{"compound": "CaCdSiO4", "space_group": "Pnma", "method": "HSE", "calculated Eg^dir [eV]": 4.22, "calculated E_gap with SO coupling [eV]": 4.22}
{"compound": "MgCdCo2F8", "space_group": "Cmmm", "method": "HSE", "calculated Eg^dir [eV]": 4.54}
{"compound": "PaTl3Po4", "space_group": "Cmmm", "method": "HSE", "calculated Eg^dir [eV]": 0.83, "calculated E_gap with SO coupling [eV]": 0.17, "calculated lowest direct energy gap with spin–orbit effects [eV]": 0.36}
{"compound": "Mg2MnIn3S8", "space_group": "C2/m", "method": "HSE", "calculated Eg^dir [eV]": 0.88}
{"compound": "RbLiSnSb2", "space_group": "I-4m2", "method": "HSE", "calculated Eg^dir [eV]": 0.23, "calculated E_gap with SO coupling [eV]": 0.00}
{"compound": "BaYAgSe3", "space_group": "Cmcm", "method": "GW (G0W0@r2SCAN)", "calculated Eg^dir [eV]": 2.81, "VBM quasiparticle weight Z": 0.78, "QP renormalization factor Z_CBM": 0.80, "calculated E_gap with SO coupling [eV]": 2.43, "calculated lowest direct energy gap with spin–orbit effects [eV]": 2.74}
{"compound": "Cs2MnTe2", "space_group": "Ibam", "method": "HSE", "calculated Eg^dir [eV]": 3.35, "calculated E_gap with SO coupling [eV]": 3.03}
{"compound": "K2SrZrTe4", "space_group": "P2/m", "method": "HSE", "calculated Eg^dir [eV]": 0.85, "calculated E_gap with SO coupling [eV]": 0.64, "calculated lowest direct energy gap with spin–orbit effects [eV]": 0.64}
{"compound": "Li2MoCl6", "space_group": "R-3", "method": "HSE", "calculated Eg^dir [eV]": 1.57}
{"compound": "PuHBr4", "space_group": "P-1", "method": "HSE", "calculated Eg^dir [eV]": 3.06}
{"compound": "NaHgIF2", "space_group": "P21/m", "method": "HSE", "calculated Eg^dir [eV]": 2.80, "calculated E_gap with SO coupling [eV]": 2.51, "calculated lowest direct energy gap with spin–orbit effects [eV]": 2.51}
{"compound": "Rb2MnSeS2", "space_group": "C2/m", "method": "HSE", "calculated Eg^dir [eV]": 1.14}
{"compound": "K3Ac2BiS6", "space_group": "C2/m", "method": "r2SCAN+rVV10", "calculated Eg^dir [eV]": 3.46, "calculated E_gap with SO coupling [eV]": 2.75}
{"compound": "C13H22O2", "space_group": "Cc", "method": "r2SCAN+rVV10", "calculated Eg^dir [eV]": 4.02}
{"compound": "Sr4Fe4O11", "space_group": "Pnnm", "method": "HSE", "calculated Eg^dir [eV]": 0.76}
{"compound": "MgIn2GeN4", "space_group": "I-42m", "method": "HSE", "calculated Eg^dir [eV]": 1.95, "calculated E_gap with SO coupling [eV]": 1.95}
{"compound": "double perovskite Pr2MgIrO6", "method": "r²SCAN", "remark": "4f levels left out", "calculated Eg^dir [eV]": 0.15}
{"compound": "C8H9IO2", "space_group": "Cmc21", "method": "r2SCAN+rVV10", "calculated Eg^dir [eV]": 3.90, "calculated E_gap with SO coupling [eV]": 3.69}
{"compound": "HfZr2Ni4Bi2Sb2", "space_group": "I-42m", "method": "HSE", "calculated Eg^dir [eV]": 1.38, "calculated E_gap with SO coupling [eV]": 0.52, "calculated lowest direct energy gap with spin–orbit effects [eV]": 1.30}
{"compound": "Sr2HIO6", "space_group": "P1", "method": "r²SCAN", "calculated Eg^dir [eV]": 3.23, "calculated E_gap with SO coupling [eV]": 3.24}
{"compound": "Zn2CrV3O8", "space_group": "R-3", "method": "HSE", "calculated Eg^dir [eV]": 2.93}
{"compound": "NaCa2ScBr8", "space_group": "P2/m", "method": "HSE", "calculated Eg^dir [eV]": 4.39, "calculated E_gap with SO coupling [eV]": 4.21, "calculated lowest direct energy gap with spin–orbit effects [eV]": 4.24}
{"compound": "TlTbTe2", "space_group": "R-3m", "method": "HSE", "remark": "4f levels left out", "calculated Eg^dir [eV]": 1.89, "calculated E_gap with SO coupling [eV]": 0.82, "calculated lowest direct energy gap with spin–orbit effects [eV]": 1.70}
{"compound": "CaNiMoO(PO4)2", "space_group": "Pnma", "method": "r2SCAN+U", "calculated Eg^dir [eV]": 1.78}